Computed values

Sn₃Ge₄Si₃ (Cm), -1% biaxial strain in the (001) plane | LDA | volume per atom: 23.6 Å3/atom